monoclinic HfO$_{2}$(-111) chlorinated to 2.3 Cl/nm² at terminal sites and 6.9 Cl/nm² at bridging sites, tricarbonyl(2,3-dimethylbutadiene)ruthenium adsorbed, lateral cell area: 1.31 nm² by r2SCAN+rVV10 (remark: not checked against measurements; includes the strain of a crowded layer) -> molecular E$_{ads}$, negative for exothermic adsorption -0.62 eV
TiN(100) (clean surface), MoCl5 adsorbed on a full inhibitor layer of butylamine (bound by BuNH2 → C4H10N* + ½ H2; 5.6 per nm²), less one molecule per cell,, lateral cell area: 1.78 nm² by rev-vdW-DF2//r2SCAN+rVV10 (remark: not checked against measurements) -> molecular E$_{ads}$, negative for exothermic adsorption -2.48 eV
bare Ru(0001) slab, Si(NCO)4 adsorbed on a full inhibitor layer of (dimethylamino)trimethylsilane (bound by SiMe3(NMe2) → SiC5H14N* + ½ H2; 1.9 per nm²), lateral cell area: 1.57 nm² by optB88-vdW//r2SCAN+rVV10 (remark: not checked against measurements) -> molecular E$_{ads}$, negative for exothermic adsorption -0.65 eV
bare W(110) slab, tetrakis(dimethylamido)hafnium adsorbed on a full inhibitor layer of dichlorodimethylsilane (bound by SiMe2Cl2 → SiC2H6* + 2 Cl*; 2.0 per nm²), less one molecule per cell,, lateral cell area: 1.48 nm² by optB88-vdW//r2SCAN+rVV10 (remark: not checked against measurements) -> molecular E$_{ads}$, negative for exothermic adsorption -1.12 eV
α-cristobalite SiO$_{2}$(101) with a surface NH$_{2}$ density of 4.9 nm⁻², Mo(CO)6 adsorbed, lateral cell area: 1.63 nm² by ωB97M-V//r2SCAN+rVV10 (remark: not checked against measurements; the slab has a lower form; the surface is metastable, as it has a lower form) -> molecular E$_{ads}$, negative for exothermic adsorption -0.53 eV
bare Cu(111) slab, (benzene)(1,3-cyclohexadiene)ruthenium adsorbed, lateral cell area: 0.88 nm² by optB88-vdW//r2SCAN+rVV10 (remark: not checked against measurements) -> molecular E$_{ads}$, negative for exothermic adsorption -0.81 eV